* Li2BaI4 (P4/nbm), (111) facet: r²SCAN+rVV10 E_surf 0.2 J/m^2
* Rh2B (I4/mcm), (110) facet: GGA-PBE (remark: perhaps lowered by a distortion) E_surf 1.6 J/m^2
* LaPt (Pmma), (001) surface: r²SCAN+rVV10 E_surf 0.9 J/m^2
* Ca3Cu2Si2 (Immm), (001) facet: r²SCAN E_surf 0.6 J/m^2